First-principles data

TiVO3 (No. 161) | AM05 (remark: not the ground state; doubtful: it includes the strain energy of another functional's geometry) | energy of mixing ΔE_mix (reference states: V2O3 and Ti2O3, both in space group R-3c) 3.282 meV/atom